Calculated properties

PuSb (plutonium monoantimonide) [Fm-3m, No. 225], (001) face, 15.4 Å film
functional: r²SCAN
calculated E_g: 0.0 eV

La2BiSbO8 [I-4, No. 82]
functional: HSE06
calculated E_g: 3.4 eV